DFT results

When a N atom occupying a Se lattice site complexed with a Nb atom occupying a W lattice site (N(Se)–Nb(W)) in 2H-WSe2 (P63/mmc) (2H polytype, at the measured lattice, charge 0, atom: W with 1 N at 1.99 Å and 5 Se at 2.53 to 2.55 Å, 2.0 Å from the defect) is calculated with r2SCAN ΔSCF (remark: such values missed their lab check, which had only other elements), the W 4f core-level shift relative to the perfect crystal is 0.01 eV, the W 4f initial-state CLS vs. defect-free bulk is 0.01 eV and the final-state contribution to the W 4f core-level shift relative to the perfect crystal is 0.00 eV.